First-principles data

We ran PBEsol on Au solute at the Σ13 (320)/[001] symmetrical tilt grain boundary of fcc Cu (one segregated atom for every 0.69 nm² of boundary) (remark: the same calculation in r2SCAN missed its lab check) and found that its solute binding energy at the most stable site relative to a substitutional site in bulk Cu, negative if bound is -0.63 eV.